We ran WC on YCuAsP (P4/nmm) and found that its DOS within ~0.4 eV of E_F is 0.197 states/eV per atom.
We ran HSE06@PBE on a two-dimensional crystal of tetradymite-type Bi2Se2Te (2 monolayers) and found that its E_vac − E_CBM is 4.59 eV.
When a rock-salt baria(001) slab (d_slab = 13.7 Å) is calculated with SevenNet-l3i5 (machine-learned potential), the γ_surf is 0.32 J/m^2.
We ran DFT-PBE on a wurtzite mercury(II) selenide(11-20) slab (P63mc) (d_slab = 4.4 Å) and found that its calculated bandgap energy is 1.38 eV. Measurements on bulk HgSe (F-43m) find a band gap of 0.0 eV (zero-gap material).
We ran PET-OMAD-S (machine-learned potential) on Hg4ZnCdTe6 (C2) and found that its polycrystalline shear modulus in the Voigt-Reuss-Hill approximation is 13.13 GPa, its polycrystalline Young's modulus (Hill) is 34.76 GPa, its maximum phonon frequency at Γ (simulation cell) is 199.8 1/cm, its Hg2ZnTe3–Hg2CdTe3 mixing energy (C2 endmembers as reference) is 0.201 meV per atom, its Poisson's ratio (Hill) is 0.323 and its isotropic aggregate V_P is 2.472 km/s.
We ran DFT-r2SCAN on a neutral In-on-Al antisite in InAlO3 (P63/mmc) (30-atom cell, from the pure elements) (remark: doubtful: it includes the strain energy of another functional's geometry) and found that its formation energy is 4.12 eV.
We ran DFT-r2SCAN on a hcp rhenium(10-10) slab (P63/mmc) (d_slab = 11.9 Å) and found that its DOS within ~0.2 eV of E_F is 0.799 states/eV per atom.
When MoReS3Te (P3m1) is calculated with PBE+D3(BJ), the cell parameter a is 3.172 Å and the c is 12.68 Å.
When a two-dimensional crystal of 2H-tungsten(IV) telluride (P63/mmc) (4 monolayers) is calculated with rev-vdW-DF2, the ionization potential is 4.88 eV.
We ran DFT-r2SCAN on a zinc-blende SiGe(110) slab (slab thickness 9.9 Å, H-passivated) and found that its ionization potential is 4.63 eV.
When substitutional platinum on the ruthenium site in RuNiSi4 (P4/mmm) (on 1 of 4 sublattice sites) is calculated with DFT-r2SCAN (remark: doubtful: it includes the strain energy of another functional's geometry), the substitution energy E_sub is -0.58 eV.
When a slab model of the (001) surface of metallic silver (≈10 Å thick, Ag → Fe substitution at the outermost Ag sites) is calculated with DFT-PBEsol, the calculated bandgap energy is 0.00 eV.
We ran SCAN on SiGeN2O (Cc) (remark: doubtful) and found that its hole conductivity effective mass (directional harmonic mean) is 5.013 m₀.
We ran DFT-PBEsol on a neutral selenium-site vacancy (next to 3 Ag, 1 Ce and 2 Y) in Ag2CeYSe4 (C2/m) (32-atom cell, chemical potentials of the pure elements) and found that its formation energy is 1.95 eV.
We ran r2SCAN+rVV10 on a neutral selenium-site vacancy (site 4 of 4) in W3MoSe8 (Pmm2) (24-atom cell, chemical potentials of the pure elements) (remark: doubtful: it includes the strain energy of another functional's geometry) and found that its formation energy is 3.23 eV.
When substitutional nitrogen on the oxygen site (site 2 of 3) in GeSi3O8 (C2/m) (6.25% N doping) is calculated with DFT-PBEsol, the net spin magnetic moment per cell is 0.999 Bohr magnetons and the max. atomic spin moment m_s is 0.539 Bohr magnetons.